Ru5Ir3Ag2 (Cmmm)
functional: PET-OMat-S (machine-learned potential)
lowest zone-center optical phonon frequency (negative if imaginary): 66.60 1/cm

La2CuAl (P4/mmm), uniaxially strained by -0.5% along [001]
functional: GGA-PBE
mean atomic volume: 26.0 Å³ per atom

Pb2ZrSnO6 (P4/mmm)
functional: GGA-PBE
remark: doubtful
directionally averaged hole effective mass (harmonic mean): 0.482 m_e

WGeC2 (P3m1)
functional: GGA-PBE
remark: doubtful: it includes the strain energy of another functional's geometry
formation energy: 0.51 eV per atom

In2AlP2As (Imm2), -3% axial strain along [010] at fixed cross-section
functional: GGA-PBEsol
conduction-band effective mass: 0.09 m_e

PtCu (Pm-3m)
functional: r²SCAN
density of states within about 0.2 eV of the Fermi energy: 0.966 states/eV per atom
Fermi velocity averaged over the Fermi surface: 3.314 10⁵ m/s
ΔE (vs. P3m1 phase): -1.11 meV atom⁻¹

cubic BAs, at 4 GPa
functional: GGA-PBE
unit cell dimension a: 4.770 Å
crystal density: 5.247 g/cm3
mean nearest-neighbour distance: 2.065 Å
average nearest-neighbor distance at the 4-coordinate B site: 2.065 Å
observed: BAs (zincblende, F-43m) at ambient pressure: a = 4.772 Å, density 5.22 g/cm³ (300 K)

NiAs-type MoN (P63/mmc)
functional: PBE+D3(BJ)
Fermi velocity averaged over the Fermi surface: 6.968 10⁵ m/s

Sn9Pb3O16 (C222)
functional: SCAN
directionally averaged hole effective mass (harmonic mean): 0.929 m_e

Si4C (Cm), +1% biaxial strain in the (0001) plane, other dimensions held
functional: r2SCAN+D3(BJ)
density of states within about 0.2 eV of the Fermi energy: 0.079 states/eV per atom

In2CrO6 (P-31m), uniaxially strained by -1.5% along [0001]
functional: GGA-PBEsol
avg. transverse strain εT: 0.435 %

Zn5SSe2Te2 (R3m)
functional: SevenNet-l3i5 (machine-learned potential)
lowest zone-center optical phonon frequency (negative if imaginary): 27.59 1/cm